## Chevrel phase CaMo$_6$S$_8$, substitutional B on the S site (next to 1 Ca and 3 Mo), substitution level 1/16
r2SCAN meta-GGA results
lattice constant a: 9.307 Å
c: 11.23 Å
average distance from the impurity site to the 4 nearest atoms: 2.303 Å
relative change in mean atomic volume: 0.078 %

## Sr$_2$ZnS$_3$ [Pnma], substitutional Bi on the Zn site, substitution level 1/8
r2SCAN meta-GGA results
lattice constant a: 8.485 Å
lattice parameter b: 4.128 Å
c: 16.64 Å
average distance from the impurity site to the 4 nearest atoms: 2.734 Å
relative change in mean atomic volume: 2.671 %